crystal  space group  method  remark  mixing energy relative to Ga$_3$AlNP$_3$ and In$_3$AlNP$_3$ in the R3m structure [meV atom⁻¹]
In$_2$GaAlNP$_3$  Cm  DFT-HSE06  doubtful: it includes the strain energy of another functional's geometry  -48.60